Simulation summary

- Ba2Cu6P3 [P-62m], (10-10) surface, 6.7 Å film: r2SCAN+SOC density of states within about 0.2 eV of the Fermi level 0.248 states/eV per atom
- tetragonal YTi₂Al₄ [I4/mmm]: r2SCAN+SOC density of states within about 0.2 eV of the Fermi level 0.895 states/eV per atom
- tetragonal Ba₂MnO₄(100) surface [I4/mmm], 9.8 Å thick: HSE06 (remark: not the ground state) density of states within about 0.2 eV of the Fermi level 0.054 states/eV per atom, spin polarisation near the Fermi level -20.53 %, largest spin moment on one atom 3.151 μB
- orthorhombic Ti₃MoRh(001) surface [Cmcm], 8.8 Å thick: HSE06 density of states within about 0.2 eV of the Fermi level 0.622 states/eV per atom
- tetragonal Ni₂MnGa(100) surface [I4/mmm], 3.7 Å thick: WC density of states within about 0.2 eV of the Fermi level 0.591 states/eV per atom, spin polarisation near the Fermi level -7.03 %, largest spin moment on one atom 4.140 μB
- MnFeS3 [P21/m], (010) surface, 8.1 Å film: LDA (remark: doubtful) density of states within about 0.2 eV of the Fermi level 0.741 states/eV per atom, spin polarisation near the Fermi level -6.35 %, largest spin moment on one atom 1.998 μB
- tetragonal PtNi₅(110) surface [P4/mmm], 3.6 Å thick: HSE06 (remark: doubtful: the run may have ended in a false, metastable or unconverged electronic or spin state) density of states within about 0.2 eV of the Fermi level 0.289 states/eV per atom, spin polarisation near the Fermi level 13.94 %, largest spin moment on one atom 1.304 μB
- Zr3TiN4 [I4/mmm]: r2SCAN+SOC density of states within about 0.2 eV of the Fermi level 0.372 states/eV per atom
- CaCu₉Cd₂, (100)-oriented film, ≈8 Å thick, Cd → Zn substitution at the outermost Cd sites: HSE06 (remark: doubtful) density of states within about 0.2 eV of the Fermi level 0.251 states/eV per atom
- monoclinic Sc₆GeS₅(010) surface [C2/m], 16.5 Å thick: HSE06 density of states within about 0.2 eV of the Fermi level 0.396 states/eV per atom
- tetragonal Ti₃Ru₂(101) surface [P4/mmm], 11.9 Å thick: LDA density of states within about 0.2 eV of the Fermi level 0.789 states/eV per atom
- Hf2NiAsP [P63/mmc]: HISS density of states within about 0.2 eV of the Fermi level 0.158 states/eV per atom
- trigonal SrLaPt₂As₂(11-20) surface [P-3m1], 8.6 Å thick: BEEF-vdW density of states within about 0.2 eV of the Fermi level 0.825 states/eV per atom
- Mo2O3, (10-11) film, about 10 Å thick: HSE06 density of states within about 0.2 eV of the Fermi level 0.232 states/eV per atom
- rhombohedral MgAu₄CuAl₂ [R-3m]: PBEsol density of states within about 0.2 eV of the Fermi level 0.267 states/eV per atom
- monoclinic Ba₃Ag₂Sn₂(010) surface [C2/m], 7.4 Å thick: HSE06 density of states within about 0.2 eV of the Fermi level 0.553 states/eV per atom
- cubic Ti₂FeIr(110) surface [Fm-3m], 6.4 Å thick: PBEsol density of states within about 0.2 eV of the Fermi level 0.856 states/eV per atom, spin polarisation near the Fermi level -9.80 %, largest spin moment on one atom 0.536 μB
- trigonal SrCaCu₂P₂ [P-3m1]: PBEsol density of states within about 0.2 eV of the Fermi level 0.147 states/eV per atom, shear modulus (Hill average) 52.66 GPa, Young's modulus (Hill average) 128.9 GPa, elastic constant C11 182.3 GPa, elastic constant C12 42.83 GPa, elastic constant C13 43.85 GPa
- Co2N, (100) film, about 8 Å thick: vdW-DF3-opt1 density of states within about 0.2 eV of the Fermi level 0.997 states/eV per atom
- monoclinic PdAu₃In₂(100) surface [C2/m], 5.9 Å thick: BEEF-vdW density of states within about 0.2 eV of the Fermi level 0.287 states/eV per atom
- cubic MgRh₂In [Fm-3m]: HSE06 density of states within about 0.2 eV of the Fermi level 0.263 states/eV per atom, mean Fermi velocity 8.996 10⁵ m/s
- tetragonal BaAg₂GaGe(100) surface [P4/nmm], 4.5 Å thick: HSE06 (remark: doubtful) density of states within about 0.2 eV of the Fermi level 0.294 states/eV per atom
- La₂Rh₂Pd, (100)-oriented film, thickness ≈ 9 Å, indices referred to the ordered cell: HSE06 density of states within about 0.2 eV of the Fermi level 0.444 states/eV per atom
- CaIrSn [P-62m], (10-10) surface, 6.2 Å film: HSE06 density of states within about 0.2 eV of the Fermi level 0.196 states/eV per atom